[DFT (r2SCAN)] zirconium titanium platinum nitride Zr3TiPt2N [Fd-3m, cubic]: net moment = 0.00 μB per atom
[DFT (r2SCAN)] Cs3SrSiS4I [C2/c, monoclinic]: net moment = 0.00 μB per atom
[DFT (r2SCAN)] zirconium diboride (ZrB2) [Cmmm, orthorhombic]: net moment = 0.00 μB per atom
[r2SCAN+rVV10] Rb2Tl2HgMn5Te8 [P21212, orthorhombic]: net moment = 0.00 μB per atom
[DFT (PBEsol)] intermetallic Mg3Ir4Al [Im-3m, cubic]: net moment = 0.00 μB per atom
[DFT (r2SCAN)] HfSn3O8 [Pmmm]: net moment = 0.00 μB per atom
[r2SCAN+rVV10] iron thallium aluminum hydride FeTlAlH6 [C2/m, monoclinic]: net moment = 0.00 μB per atom
[hybrid DFT (HSE06)] MgZnSc3SbS8 [R3m, rhombohedral]: net moment = 0.00 μB per atom
[r2SCAN+rVV10] In4Ge4O13F [F-43m]: net moment = 0.00 μB per atom
[r2SCAN+U] beryllium chromite (BeCr2O4) [Fd-3m, cubic]: net moment = 0.00 μB per atom
[DFT (r2SCAN)] La2Rh2O7 [Fd-3m]: net moment = 0.18 μB per atom
[DFT (r2SCAN)] ordered K0.25Na2.75AlF6 [R3, rhombohedral]: net moment = 0.00 μB per atom
[r2SCAN+U] SrCaVMoO6 [P21, monoclinic]: net moment = 0.00 μB per atom
[r2SCAN+rVV10] YGe2Si [Cmcm, orthorhombic]: net moment = 0.00 μB per atom
[DFT (r2SCAN)] eringaite (calcium scandium silicate): net moment = 0.00 μB per atom
[DFT (r2SCAN)] Ag2Zn2SiO5 [C2, monoclinic]: net moment = 0.00 μB per atom
[r2SCANh] calcium peroxide (CaO2) [I4/mmm, tetragonal]: net moment = 0.00 μB per atom
[DFT (r2SCAN)] intermetallic LiNiGaAl [F-43m, cubic]: net moment = 0.00 μB per atom
[DFT (r2SCAN)] hafnium tin selenide HfSnSe4 [P4122, tetragonal]: net moment = 0.00 μB per atom
[hybrid DFT (HSE06)] zinc beryllium sulfide ZnBeS2 [Cm, monoclinic]: net moment = 0.00 μB per atom
[hybrid DFT (HSE06)] wurtzite beryllium telluride [P63mc, hexagonal]: net moment = 0.00 μB per atom
[hybrid DFT (HSE06)] lithium triniobate (LiNb3O8) [C2/c, monoclinic]: net moment = 0.00 μB per atom
[r2SCAN+rVV10] Cs4Pd [Im-3m]: net moment = 0.00 μB per atom
[PBE0] LuZnF5 [C2/c]: net moment = 0.00 μB per atom